Simulation summary

CrAsO4 in I41md (start: HSE06) was studied in G0W0 from HSE06, where its band gap by G0W0 from HSE06 equals 2.59 eV, its least direct gap within one spin by G0W0 from HSE06 equals 3.26 eV, its splitting of the conduction edge between the spins by G0W0 from HSE06 equals 0.00 eV and its splitting of the valence edge between the spins by G0W0 from HSE06 equals 0.00 eV.

Within G0W0 from HSE06, potassium zinc chromium oxide (KZnCrO3) in R3m (start: HSE06) is found to have a band gap by G0W0 from HSE06 of 4.81 eV, a least direct gap within one spin by G0W0 from HSE06 of 4.91 eV, a splitting of the conduction edge between the spins by G0W0 from HSE06 of 0.10 eV and a splitting of the valence edge between the spins by G0W0 from HSE06 of 0.63 eV.